{"compound": "Bi3Te2Se2", "space_group": "C2/m", "system": "(110) surface, 8.3 Å film", "method": "r²SCAN", "calculated band gap [eV]": 0.2}
{"compound": "SnPt5P", "space_group": "P4/mmm", "system": "v_Pt⁰ (12-fold site), 28-site supercell", "method": "HSE06", "density of states within about 0.4 eV of the Fermi energy [states/eV per atom]": 0.258}
{"compound": "Sc4AgZnGa2", "space_group": "R-3m", "system": "Ta substituting for Sc (8-fold site), 1 in 16", "method": "HSE06", "remark": "doubtful: it includes the strain energy of another functional's geometry", "substitutional energy [eV]": 1.7}
{"compound": "ordered GaSe0.5S0.5", "space_group": "P2/m", "system": "2D sheet, number of layers: 2", "method": "HISS", "ionization potential (IP) [eV]": 6.4}
{"compound": "ilmenite NbLiO3", "system": "Sn_Li, substitution level 1/8", "method": "HLE16", "calculated largest E_g near the Fermi energy [eV]": 1.771, "calculated electronic gap between occupied and empty levels [eV]": 0.477, "experimental value": "undoped NbLiO3 (trigonal, R3c): band gap 4.2 eV (single crystal)"}
{"compound": "AlNi2Sc", "space_group": "Fm-3m", "system": "(110) facet, 8.5-Å-thick slab", "method": "HSE06", "density of states within about 0.2 eV of the Fermi energy [states/eV per atom]": 0.452}
{"compound": "ordered RbCl0.8I0.2", "space_group": "C2/m", "system": "(010) facet, 9.4-Å-thick slab", "method": "r²SCAN", "surface formation energy [J/m2]": 0.2}
{"compound": "CuScYS2Te2O14", "space_group": "P1", "method": "r²SCAN", "maximum site-projected spin moment [μB]": 0.674}
{"compound": "HfGaCr3Se8", "space_group": "R3m", "method": "TPSSh", "calculated largest E_g near the Fermi energy [eV]": 0.485, "calculated electronic gap between occupied and empty levels [eV]": 0.485, "maximum site-projected spin moment [μB]": 3.077}
{"compound": "MnPt3La2Si4", "space_group": "P-4m2", "method": "HSE06", "total magnetic moment per atom [μB per atom]": 0.4}
{"compound": "VTi3C2N2", "space_group": "P4/mmm", "system": "W_V, substitution level 1/4", "method": "r²SCAN", "a-axis lattice constant [angstrom]": 4.235, "c lattice constant [angstrom]": 4.275, "average bond length at the dopant site (6 nearest neighbors) [angstrom]": 2.143, "ΔV_atom/V_atom [%]": 0.936}
{"compound": "Au2Zn2In", "space_group": "P4/mbm", "system": "(100) surface, 11.7 Å film", "method": "HSE06", "work function Φ [eV]": 4.5}
{"compound": "HfSiC2", "space_group": "Pmc2_1", "system": "(010) facet, 12.4-Å-thick slab", "method": "r²SCAN", "electron affinity [eV]": 3.2}
{"compound": "ordered Sn0.5Ge0.5Se2", "space_group": "P2/m", "method": "LDA", "density of states within about 0.2 eV of the Fermi energy [states/eV per atom]": 0.191}
{"compound": "SnSi2GeSe8", "space_group": "C2", "method": "PBEsol", "cell volume per atom [Å³/atom]": 27}
{"compound": "Sc2S2Te", "space_group": "Immm", "system": "(010) facet, 12.6-Å-thick slab", "method": "PBEsol", "surface formation energy [J/m2]": 0.4}